{"compound": "Bi4Sb2Te9", "system": "Bi_Te× (next to 3 Bi) in a sheet, 30-atom supercell", "method": "GGA-PBEsol", "remark": "doubtful", "work function [eV]": 5.2}
{"compound": "MoSi2C3", "space_group": "Imm2", "system": "(010) surface, 9.7 Å film", "method": "LDA", "work function [eV]": 5.5}
{"compound": "Pt3In2", "space_group": "P6_3/mmc, no. 194", "system": "(0001)-oriented surface, film thickness 6.9 Å", "method": "r²SCAN", "work function [eV]": 4.7}
{"compound": "TaNbCP", "space_group": "P-6m2", "system": "(11-20) surface, 6.1 Å film", "method": "GGA-PBEsol", "work function [eV]": 4.7}
{"compound": "NbW2CN2", "space_group": "P-6m2", "system": "(11-20) surface, 8.7 Å film", "method": "LDA", "work function [eV]": 4.8}
{"compound": "ZrTiSe3Te", "space_group": "Pm, no. 6", "system": "2D form, 3L", "method": "r2SCAN+D3(BJ)", "remark": "doubtful", "work function [eV]": 5.2}
{"compound": "theta-CuGa2", "space_group": "P4/mmm, no. 123", "system": "(001)-oriented surface, film thickness 5.8 Å", "method": "rSCAN", "work function [eV]": 4.6}
{"compound": "TiVO4", "space_group": "Pmn21", "system": "(010) surface, 11.1 Å film", "method": "HSE06+D3(BJ)-ATM", "work function [eV]": 5.0}
{"compound": "ScInN2", "space_group": "P4/mmm", "system": "(110) surface, 6.8 Å film", "method": "GGA-PBEsol", "work function [eV]": 4.0}
{"compound": "PtPdGeSi", "space_group": "Pmc2_1, no. 26", "system": "(010)-oriented surface, film thickness 6.1 Å", "method": "r²SCAN", "work function [eV]": 4.3}
{"compound": "YCd2", "space_group": "P6/mmm, no. 191", "system": "(11-20)-oriented surface, film thickness 12.4 Å", "method": "GGA-PBE", "work function [eV]": 4.0}
{"compound": "Mg2Zn", "space_group": "C2/c, no. 15", "system": "(001)-oriented surface, film thickness 12.4 Å", "method": "GGA-PBE", "work function [eV]": 3.8}